LAK on r²SCAN geometries gives an H atom (of a hydroxyl; nearest O at 0.972 and 2.63 Å; its O has Zn at 2.02 Å (which has 4 O), Zn at 2.06 Å (4 O), Zn at 2.10 Å (4 O)) at interstitial H (charge -1; as a hydroxyl; nearest metals Zn at 2.4 Å, Zn at 2.5 Å, Zn at 2.6 Å, In at 3.3 Å and Ga at 3.4 Å) in amorphous InGaZnO4 of low density (5.53 g/cm³) (remark: such values missed their lab check, which had only other elements; a learned potential made the glass; it may ionize in a larger cell; metals trap two of the electrons, and in HSE06 such forms are almost never as stable as charge +1; includes a lasting rearrangement of the glass) a NQCC C_Q for ²H of 0.283 MHz and an asymmetry parameter η of the electric field gradient tensor of 0.03.